{"formula": "HfMoS₃Te", "sg": "P3m1, No. 156", "case": "neutral tellurium vacancy (V_Te), 24-atom cell", "xc": "rev-vdW-DF2", "mean radial displacement of the defect's first coordination shell (positive outward) [angstrom]": -0.014, "largest displacement of a host atom [angstrom]": 0.047}
{"formula": "GaAlInP₂As", "sg": "Cm, No. 8", "case": "oxygen at the phosphorus position (O_P) (next to 2 Al and 2 Ga), 1 in 12", "xc": "r²SCAN", "unit-cell edge length a [angstrom]": 17.30, "cell parameter along the b axis [angstrom]": 3.951, "length of lattice vector c [angstrom]": 8.092, "average bond length at the dopant site (4 nearest neighbors) [angstrom]": 2.330, "volumetric strain based on volume per atom [%]": -1.550}
{"formula": "RbNaTa4O12", "sg": "F-43m", "xc": "GGA-PBEsol", "D_calc [g cm⁻³]": 5.931, "nearest-neighbor distance averaged over all atoms [angstrom]": 2.112, "unit-cell edge length a [angstrom]": 10.47, "average distance between Rb and its 6 nearest neighbours [angstrom]": 3.256, "average distance between Na and its 6 nearest neighbours [angstrom]": 3.243}
{"formula": "LaLuY₂O₆", "sg": "P3m1, No. 156", "xc": "WC", "reciprocal of the direction-averaged inverse hole effective mass [m0]": 1.232}
{"formula": "rutile-type CrO₂", "case": "(100) surface, 11.0 Å film", "xc": "GGA-PBEsol", "electronic DOS in a window of about ±0.2 eV centered on the Fermi energy [states/eV per atom]": 0.350, "spin polarisation near the Fermi level [%]": 99.80, "max. atomic spin moment ms [Bohr magnetons]": 2.192}
{"formula": "FeCo₄", "sg": "C2/m, No. 12", "xc": "GGA-PBEsol", "electronic DOS in a window of about ±0.2 eV centered on the Fermi energy [states/eV per atom]": 0.992, "spin polarisation near the Fermi level [%]": -64.39, "max. atomic spin moment ms [Bohr magnetons]": 2.487}
{"formula": "CdSnCl₄", "sg": "C2/m, No. 12", "xc": "rev-vdW-DF2", "calculated E_gap [eV]": 2.8}
{"formula": "ordered In₀.₅Ga₀.₅Sb", "sg": "P3m1, No. 156", "xc": "GGA-PBEsol", "remark": "without LO-TO splitting", "highest phonon wavenumber at q = 0 (without LO–TO splitting) [cm^-1]": 205}
{"formula": "NiAu", "sg": "C2/m, No. 12", "case": "(001) surface, 17.1 Å film", "xc": "GGA-PBEsol", "electronic DOS in a window of about ±0.2 eV centered on the Fermi energy [states/eV per atom]": 1.264, "spin polarisation near the Fermi level [%]": -64.70, "max. atomic spin moment ms [Bohr magnetons]": 0.596}
{"formula": "SnSiC2", "sg": "P3m1", "case": "(11-20) surface, 8.4 Å film", "xc": "GGA-PBEsol", "IP [eV]": 4.8}
{"formula": "CaTi₂O₅", "sg": "Pmmn, No. 59", "case": "(010) surface, 11.8 Å film", "xc": "GGA-PBE", "IP [eV]": 6.7}
{"formula": "half-Heusler NiMnSb", "sg": "F-43m, No. 216", "measured": "a = 5.93 Å (half-Heusler)", "xc": "GGA-PBEsol", "unit-cell edge length a [angstrom]": 5.820}